Computed values

zinc-blende CSi, Cr_Si, 3C polytype, charge +1, spin 1/2, about D2d symmetry, nucleus: Si with 4 C at 1.88 to 1.90 Å, 3.1 Å from the atom with the most spin, mean of 8 alike | DFT-HSE06 | net spin on the atom (in its Voronoi cell): 0.008 electrons | net s spin on the atom (in its PAW sphere): 0.003 electrons | net p spin on the atom (in its PAW sphere): 0.005 electrons | net d spin on the atom (in its PAW sphere): -0.001 electrons
ferroelectric orthorhombic HfO2, nearest-neighbor Mg_Hf–Ta_Hf pair, charge 0, spin 1/2, about C1 symmetry, nucleus: Hf with 7 O at 2.01 to 2.24 Å, 2.24 Å from the atom with the most spin | r²SCAN on HSE06 geometries (remark: this charge is never the stable one; the electron may be partly the host's own) | net spin on the atom (in its Voronoi cell): -0.012 electrons